Computed values

| formula | symmetry | theory | result |
|---|---|---|---|
| AgSbTeSe | Cm | r²SCAN+rVV10 | Fermi-level DOS projected onto Ag 4d orbitals (per eV per Ag atom) 0.010; Fermi-level DOS projected onto Sb 5s orbitals (per eV per Sb atom) 0.002; Fermi-level DOS projected onto Sb 5p orbitals (per eV per Sb atom) 0.015; Fermi-level DOS projected onto Te 5s orbitals (per eV per Te atom) 0.002; Fermi-level DOS projected onto Te 5p orbitals (per eV per Te atom) 0.020; Fermi-level DOS projected onto Se 4p orbitals (per eV per Se atom) 0.022 |
| Sr2Ni3Sn5 | Ibam | r²SCAN | Fermi-level DOS projected onto Sr 4d orbitals (per eV per Sr atom) 0.35; Fermi-level DOS projected onto Ni 3d orbitals (per eV per Ni atom) 0.45; Fermi-level DOS projected onto Sn 5s orbitals (per eV per Sn atom) 0.052; Fermi-level DOS projected onto Sn 5p orbitals (per eV per Sn atom) 0.32 |